First-principles data

orthorhombic In5CuPtBa [Imm2, no. 44] was studied in r²SCAN, where its shortest Cu–In bond length equals 2.56 Å, its shortest Pt–In bond length equals 2.64 Å and its shortest Ba–Cu bond length equals 3.58 Å.
Within r2SCAN+U, monoclinic CuBiTeO6 [P2/c, no. 13] is found to have a shortest Cu–O bond length of 1.87 Å, a shortest Te–O bond length of 1.88 Å and a shortest Bi–O bond length of 2.05 Å.
Within r2SCAN+U, Ba2LuNpO6 [Fm-3m] is found to have a shortest Np–O bond length of 2.14 Å, a shortest Lu–O bond length of 2.19 Å and a shortest Ba–O bond length of 3.06 Å.
hexagonal WAc3O6Cl3 [P63/m, no. 176] was studied in r²SCAN, where its shortest W–O bond length equals 1.94 Å, its shortest Ac–O bond length equals 2.52 Å and its shortest Ac–Cl bond length equals 3.05 Å.
Tl2CeGeS4 [P2/m] was studied in r2SCAN+rVV10, where its shortest Ce–S bond length equals 2.69 Å, its shortest Ge–S bond length equals 2.70 Å and its shortest Tl–S bond length equals 3.19 Å.
rhombohedral Pd8SrBa3 [R3m, no. 160] was studied in r²SCAN, where its smallest palladium–palladium separation d_min equals 2.79 Å, its shortest Sr–Pd bond length equals 3.27 Å and its shortest Ba–Pd bond length equals 3.28 Å.
hexagonal Pd3Mg2Sr [P6/mmm, no. 191] was studied in r²SCAN, where its shortest Mg–Pd bond length equals 2.64 Å and its shortest Sr–Mg bond length equals 3.36 Å.
RaAtBr [Pnma] was studied in r2SCAN+rVV10, where its shortest Ra–Br bond length equals 3.36 Å and its shortest Ra–At bond length equals 3.77 Å.